Formula	Space group	Theory	Remark	Magnetic moment [μB per atom]
Na3AlF6	P21/c	PBE0	-	0.00
EuIrGaSn	Amm2	DFT (LDA)	-	1.72
UW3B6	P-6m2	DFT-r2SCAN	the magnetic order is undecided	0.13
Y2GeI2	R-3m	rev-vdW-DF2	-	0.00
MgTe2	Pnnm	DFT-r2SCAN	-	0.00
ScNiAs	P-62m	DFT-r2SCAN	-	0.00
CsOH·2H2O	P4mm	r²SCAN+rVV10	-	0.00
Cs2CdMnCl6	P4/mmm	r²SCAN+U	-	0.00
SrBe2F6	I4/mcm	DFT-HSE06	-	0.00
BeSnF4	P2/c	rev-vdW-DF2	-	0.00
CuIn5Te8	C2	r²SCAN+rVV10	-	0.00
K2HgNiF6	Fm-3m	r²SCAN+U	-	0.00
CoBeP	Pnma	DFT-r2SCAN	-	0.00
Pt5Ga3	Cmmm	DFT-r2SCAN	-	0.00
LiMgFeF6	P42nm	PBE+U	-	0.00
Na3CuF6	P21/c	DFT-PBE	-	0.20